Simulation summary

We ran PBEsol on r2SCAN geometries on Zr_Ga at the (0001) I2 stacking fault in gallium mononitride (#186) (defect charge of +1) (remark: not checked against measurements) and found that its segregation energy (on the site nearest the fault plane, negative if bound, from the side of the polar fault on which the guest's energy is lower) is 0.229 eV and its segregation energy (on the lowest site near the fault, negative if bound, from the side of the polar fault on which the guest's energy is lower) is 0.013 eV. We ran DD-RSH-CAM + a hydrogenic model with r2SCAN's band mass on Br on Se's site in zinc-blende ZnSe (F-43m) (remark: this method missed its lab check) and found that its transition level above valence band (+1/0) is 3.06 eV and its transition level below conduction band (+1/0) is 0.02 eV. When an O atom (bonded to 1 In and 2 Zn; 2.95 Å from the defect) at interstitial H (charge -1; as H on metal; nearest metals Zn at 1.7 Å, In at 1.9 Å, Zn at 3.2 Å, Ga at 3.3 Å and Ga at 3.3 Å) in amorphous oxide with a metal composition of In:Ga:Zn = 1:1:2 is calculated with LAK on r2SCAN geometries (remark: such values missed their lab check; a learned potential made the glass; usually not the lowest form at this charge), the quadrupole coupling C_Q of ¹⁷O is 3.38 MHz. When the Mo_3 cluster on α-cristobalite SiO$_2$(101) (4.9 NH$_2$/nm²) (lowest in energy among the heaped or upright isomers) is calculated with r2SCAN+rVV10 (remark: may include a change of the surface itself; the program warned about an electronic state; the surface is metastable, as it has a lower form), the shortest Mo-Mo distance within the cluster is 2.15 Å, the shortest distance to a surface N atom is 2.28 Å, the net Bader charge on the cluster is 0.02 e, the net Hirshfeld spin moment on the cluster is 1.8 μB and the adhesion energy against the free cluster frozen in this shape (positive if bound) is 2.32 eV. We ran HSE06 on r2SCAN geometries on an In atom (bonded to 5 O; to 6 O without the defect; 2.32 Å from the defect) at an O vacancy holding one H (charge +1; as H on metal; the missing O was bonded to 2 In and 1 Ga; nearest metals Ga at 1.8 Å, In at 2.3 Å, In at 2.4 Å, Ga at 3.3 Å and In at 3.4 Å) in low-density a-InGaZnO$_4$ (ρ = 5.24 g/cm³) (remark: such values missed their lab check, which had only other elements; a learned potential made the glass) and found that its quadrupole coupling C_Q of ¹¹⁵In is -196 MHz. We ran r2SCAN+rVV10 on single Ag atom on defective monolayer h-BN (free-standing, 4-atom vacancy: one N and its three first neighbours) (adsorption site, 68-atom periodic sheet) and found that its highest filled level relative to the vacuum (on the atom's side) is -5.94 eV and its lowest empty level relative to the vacuum (on the atom's side) is -5.22 eV. We ran optB88-vdW//rev-vdW-DF2 on SiBrN(CH$_3$)$_2$ adspecies on the Si termination of Mo$_3$Si(110) (remark: the same calculation in rev-vdW-DF2 missed its lab check) and found that its formation energy (against CH4(g), NH3(g), SiH4(g), HBr(g) and H2(g)) is -0.93 eV. When Ga migration by the interstitial mechanism in 3C-SiC (F-43m) (path: the lowest for long-range travel, charge +3) is calculated with GGA-PBEsol (remark: a rival form or path lies close; not checked against measurements), the lowest principal value of the saddle's elastic dipole less the ground state's orientation average (positive if it expands the crystal) is -5.8 eV, the middle principal value of the saddle's elastic dipole less the ground state's orientation average (positive if it expands the crystal) is 6.5 eV and the highest principal value of the saddle's elastic dipole less the ground state's orientation average (positive if it expands the crystal) is 6.5 eV. We ran harmonic transition-state theory on rev-vdW-DF2 on the reaction AlCpCl* → Al(Cp)* + Cl* on Al/Ni-terminated NiAl(110) (remark: this method missed its lab check on barriers) and found that its log10 of the forward rate constant in s⁻¹ (200 °C) is 10.8, its log10 of the forward rate constant in s⁻¹ (300 °C) is 11.1, its log10 of the forward rate constant in s⁻¹ (400 °C) is 11.2 and its log10 of the backward rate constant in s⁻¹ (300 °C, per site at unit coverages) is 11.7. When interstitial Ru in cubic SrTiO3 (Pm-3m) is calculated with r²SCAN (remark: the spin is unsure; a lower state may be missing), the local moment on the Ru atom (charge +1, in its PAW sphere) is 0.87 μB. When the reaction N-H* + WCl5 → N-WCl4* + HCl at a full inhibitor layer of acetic acid (bound by AcOH + NH2* → C2H3O2* + NH3; 4.3 per nm²), less one molecule per cell, on a-Si$_3$N$_4$ with 4.3 NH$_2$/nm² and 4.3 NH/nm² (surface cell area 1.16 nm²) is calculated with HSE06-D3(BJ)//r2SCAN+rVV10 (remark: not checked against measurements; an unconfirmed saddle; its edge-sharing tetrahedra may be unusually reactive; one patch of a glass that a learned potential made; the slab has a lower form), the transition-state energy (relative to the separated reactants) is 0.04 eV, the activation barrier (from the adsorbed state) is 1.34 eV and the shift of the transition-state energy by the inhibitor (inhibited less uninhibited surface, each at its best site) is 1.81 eV. We ran r2SCAN ΔSCF on r2SCAN+rVV10 geometries on a Cl atom (in ClOS; bonded to S) of reacted SOCl2 (split into ClOS (on Si) and Cl (on Si)) on H-covered Si(100)-p(2×1) with all dimers doubly occupied (one H per dimer Si) (θ = 0.85 nm⁻²) (remark: its lab check passed, but had no case like this; other products may be lower; less sure, as electrons probably drifted into a level that the hole pulls down) and found that its core-level Cl 2p3/2 binding energy (from the vacuum level of the adsorbate-free surface, calibrated to one measured line) is 204.45 eV. When the band of the Si-H stretch of SiH bonded to three Ge (one mode per cell) at the reacting site before the step Si-H* + HfCl4 → Si-HfCl3* + HCl on Si$_{0.5}$Ge$_{0.5}$(100)-(2×1):H (one H bonded to each dimer atom) (1.2 nm² surface cell) is calculated with GGA-PBEsol (remark: not checked against measurements; one random arrangement of the alloy; rough, from few k-points), the infrared intensity (per cell, summed over both in-plane directions) is 18 km/mol. We ran optB88-vdW//rev-vdW-DF2 on the reaction AlFI2* → AlFI* + I* on Al/Rh-terminated RhAl(110) (remark: the same calculation in rev-vdW-DF2 missed its lab check) and found that its energy of the transition state relative to the gas-phase reactant is -2.84 eV. When the reaction Si-O + H2O → Si-OH + H-O of one molecule with one Si-O bond in Na$_2$Si$_2$O$_5$ glass (one typical site, d(Si–O) = 1.58 Å, ∠Si–O–X = 92°, 108° and 132° to this bond, attacked Si coordination 4 O, leaving O coordination 1 Si + 3 Na) is calculated with rev-vdW-DF2 on r2SCAN+rVV10 geometries (remark: the same calculation in r2SCAN+rVV10 missed its lab check on reaction energies; a learned potential made the glass; other bonds change too; the search is unsure in glasses with a metal; the attacked bond doesn't fully break), the reaction energy (from the free gas and the empty glass, negative if favourable) is 0.14 eV. We ran PBEsol (partly with r2SCAN force constants) + T-matrix and Boltzmann transport on a substitutional Hf impurity at the Al site in alpha-aluminum(III) oxide (#167) (q = +1, n$_{def}$ = 1 × 10²⁰ cm⁻³, no scattering by free carriers) (remark: the same calculation in r2SCAN missed its lab check on dopants that give free carriers; the defect's scattering is probably a little low; may not be converged in the phonon mesh) and found that its lattice thermal conductivity at 300 K (perpendicular to c) is 24.8 W/(m K) and its lattice thermal conductivity at 300 K (along c) is 25.0 W/(m K). We ran B2GP-PLYP-D3(BJ)//ωB97X-D3(BJ) on gaseous BCl2(NEt2) (name: dichloro(diethylamino)borane) (remark: not checked against measurements; the ion is at best metastable) and found that its anion vertical detachment energy is 0.57 eV. We ran detailed balance with unit sticking on r2SCAN+rVV10//rev-vdW-DF2 on MoI4 adsorbed on Mo(321) (remark: the same calculation in rev-vdW-DF2 missed its lab check on binding energies; some starts fell apart, so it may be short-lived) and found that its log10 of the desorption rate constant in s⁻¹ (200 °C) is -57.4, its log10 of the desorption rate constant in s⁻¹ (300 °C) is -44.2 and its log10 of the desorption rate constant in s⁻¹ (400 °C) is -34.9. When SiCl$_2$OC(CH$_3$)(CHC(CH$_3$)(O))(a) fragmentation to acac(a) + SiCl$_2$(a) on (011)-oriented IrSi with a terminating layer of Si (axes chosen so that b < a < c) (acac: acetylacetonate) is calculated with RPBE//rev-vdW-DF2 (remark: not checked against measurements), the reaction energy (each species adsorbed separately) is -0.03 eV. We ran ωB97M-V//ωB97X-D3(BJ) on the gas-phase dissociation EtC≡CEt⁺ → CH3CH2CC + C2H5⁺ (parent molecule: 3-hexyne) (remark: not checked against measurements) and found that its dissociation energy at 0 K is 4.44 eV. We ran GGA-PBEsol on a Si monovacancy in diplatinum silicide (#139) (remark: the same calculation in r2SCAN missed its lab check on diffusion in compounds; a lower path may exist) and found that its migration barrier (in the basal plane) is 3.09 eV, its activation energy of diffusion, formation plus migration (in the basal plane, stoichiometric crystal at 300 °C) is 4.38 eV, its migration barrier (along c) is 3.91 eV and its activation energy of diffusion, formation plus migration (along c, stoichiometric crystal at 300 °C) is 5.21 eV. We ran r2SCAN + Landauer transport on Cl at the (10-11)[1-210] symmetric tilt grain boundary in hcp Ru (substituting for Ru, 7.6 solute atoms per nm²) (remark: this method missed its lab check on pure metals' clean boundaries; the solute changed the boundary's structure; may not be converged) and found that its specific resistance added to the clean boundary's is 0.45 fΩ m², its specific resistance is 0.734 fΩ m², its mean electron reflection probability is 54.4 % and its Landauer conductance per area is 0.7406 ×10¹⁵ S/m². We ran r²SCAN on the 180° domain wall on (010) in polar orthorhombic (Pca21) HfO$_2$ (tetragonal arrangement kept, polar layers translated by half a lattice period, biaxial strain -3% across the polar direction) (remark: not checked against measurements) and found that its wall energy is 464 mJ/m², its barrier for the whole wall to move one step (with oxygen staying in its cation tetrahedron) is 108.0 mJ/m² and its change in polarization across the wall (with oxygen staying in its cation tetrahedron) is 124.2 μC/cm². When an In atom (neighbours O at 2.06, 2.09, 2.16 and 2.24 Å; H at 2.25 Å; nearest metal Zn at 3.06 Å; 2.02 Å from the defect) at an O vacancy holding one H (charge 0; as H on metal; the missing O was bonded to 2 In and 1 Ga; nearest metals In at 1.7 Å, In at 2.0 Å, Ga at 2.2 Å, Zn at 3.4 Å and Zn at 3.5 Å) in amorphous oxide with a metal composition of In:Ga:Zn = 1:3:2 is calculated with HSE06 on r2SCAN geometries (remark: a learned potential made the glass; this form is never the stable one in HSE06), the net s spin on the atom (in its PAW sphere) is 0.020 electrons, the net p spin on the atom (in its PAW sphere) is 0.021 electrons and the net d spin on the atom (in its PAW sphere) is 0.007 electrons.